First-principles data

Formula & Case & Functional & Remark & Shortest adsorbate-to-substrate Al–Co bond distance [angstrom] & Shortest adsorbate-to-substrate I–Co bond distance [angstrom] & r_max(Al–I), adsorbate-internal bonds [angstrom] \\
\hline
AlI3 adsorbed on Al/Co-terminated CoAl(110) precovered with 17.6 Co per nm² & 0.91 nm² cell & rev-vdW-DF2 & a pose with a barely broken bond is lower; close to its periodic image, so may depend on the cell's size; an adsorbate has partly split; an adsorbed state may be short-lived; it may split as it lands; a ligand has nearly left the adsorbed molecule & 2.38 & 2.52 & 3.21 \\